formula; system; functional; remark; Ru 3d5/2 relative binding energy (substrate line set to zero) [eV]
bare (110) face of RuAl; "surface Ru atom (bonded to 6 Al and 4 Ru, and to Cl of the adsorbate; 0.2 Å above the adsorbate-free surface's top heavy atom; one of 4 alike) beside intact adsorbed MoCl5, adsorbed at an areal density of 1.00/nm²"; PBEsol ΔSCF on r²SCAN+rVV10 geometries; "its lab check passed, but had no case like this; at best metastable, as a reacted form is lower"; 0.31